First-principles data

* carborundum (SiC) in #216, lattice C atom given an initial recoil energy, 184-atom simulation box at 0 K, one trajectory at recoil energy 18.8 eV, 4 bonded Si neighbours, knock-on direction tilted approx. 3° from [100] and 52° from the direction towards one of them, C atom 4.3 Å forward along the recoil axis and 0.2 Å off it: HSE06 on r2SCAN geometries (remark: not checked against measurements) trajectory maximum of E_pot − E_pot(perfect crystal) 17.03 eV
* SiGe in #216, lattice Si atom given an initial recoil energy, E_recoil = 22.6 eV, single run, T = 0 K, N = 144 atoms, CN = 4 (Ge), PKA direction [1 1 0.17], 28° off the PKA→Ge bond vector, impact parameter b = 0.5 Å to Si 3.9 Å ahead: r2SCAN molecular dynamics potential energy increase ΔU with respect to the ideal lattice after 37.47 fs 9.16 eV, potential energy increase ΔU with respect to the ideal lattice after 55.13 fs 12.22 eV, potential energy increase ΔU with respect to the ideal lattice after 82.22 fs 16.70 eV, potential energy increase ΔU with respect to the ideal lattice after 123.35 fs 17.46 eV, potential energy increase ΔU with respect to the ideal lattice after 187 fs 14.02 eV, potential energy increase ΔU with respect to the ideal lattice after 277.47 fs 12.71 eV
* elemental silicon (Si) in #227, lattice Si atom given an initial recoil energy, one simulation of a primary knock-on atom with 4 bonds to silicon, 0 K cell of 144 atoms, launched with 15.7 eV roughly 3° off [100] and 52° from head-on toward a bonded neighbor, launch line passing 1.9 Å from the silicon atom 1.4 Å ahead: r2SCAN (remark: not checked against measurements) trajectory maximum of E_pot − E_pot(perfect crystal) 14.18 eV
* aluminium nitride (AlN) in #186, lattice N atom given an initial recoil energy, one trajectory in a 192-atom wurtzite supercell at 0 K, primary knock-on atom bound to 4 Al and given 15.7 eV of kinetic energy, impulse approx. 3° from [101̄0] and 59° from aiming at a bonded neighbour, launch line offset 0.5 Å from the Al atom 3.6 Å ahead: r2SCAN molecular dynamics potential energy increase ΔU with respect to the ideal lattice after 27.25 fs 12.44 eV, potential energy increase ΔU with respect to the ideal lattice after 39.06 fs 13.24 eV, potential energy increase ΔU with respect to the ideal lattice after 58.83 fs 11.44 eV, potential energy increase ΔU with respect to the ideal lattice after 88.91 fs 12.08 eV, potential energy increase ΔU with respect to the ideal lattice after 132.01 fs 12.14 eV, potential energy increase ΔU with respect to the ideal lattice after 196.1 fs 12.15 eV
* trisilicon tetranitride (Si₃N₄), lattice N atom given an initial recoil energy, β-Si3N4 structure, on a threefold axis, bonded to 3 Si, 182-atom cell at 0 K, kicked along [-0.73 0.22 0.51 1], 40° from pointing at a bonded neighbour, on a line that passes 0.4 Å from the Si atom 4.3 Å ahead, one trajectory after a recoil of 15.7 eV: HSE06 on r2SCAN geometries (remark: not checked against measurements) trajectory maximum of E_pot − E_pot(perfect crystal) 13.06 eV
* Al2O3, recoiling Al atom, corundum structure, bonded to 6 O, 190-atom cell at 0 K, kicked about 3° off the line of one of its bonds, towards that neighbour, 3° from pointing at a bonded neighbour, 115° from the c axis, on a line that passes 0.1 Å from the O atom 1.9 Å ahead, one trajectory after a recoil of 39.1 eV: r2SCAN molecular dynamics potential energy increase ΔU with respect to the ideal lattice after 3.37 fs 6.57 eV, potential energy increase ΔU with respect to the ideal lattice after 4.73 fs 14.62 eV, potential energy increase ΔU with respect to the ideal lattice after 7.75 fs 12.87 eV, potential energy increase ΔU with respect to the ideal lattice after 11 fs 14.16 eV, potential energy increase ΔU with respect to the ideal lattice after 15.86 fs 20.86 eV, potential energy increase ΔU with respect to the ideal lattice after 24.1 fs 20.21 eV